Formula  Symmetry  Case  Theory  Mean binding energy of lithium atoms in the host's interstices [eV]  Mean lithium intercalation potential [V]  ΔV/V0 on Li insertion [%]  Inserted Li per f.u.  Energy of the Li-filled structure relative to competing phases [meV/atom]
monoclinic copper germanium sulfide  Cc, No. 9  element: Li  r2SCAN+rVV10  1.32  1.32  14.3  1  93